ordered CaTlSBr₀.₇₅Cl₀.₂₅ [R3m, no. 160]; DFT-HSE06 (remark: doubtful: it includes the strain energy of another functional's geometry); formation energy referenced to the R3m phases of CaTlSCl and CaTlSBr 0.074 meV/atom
ordered CaTlSBr₀.₅Cl₀.₅ [Pm, no. 6]; RPA@r²SCAN; formation energy referenced to the R3m phases of CaTlSCl and CaTlSBr 2.511 meV/atom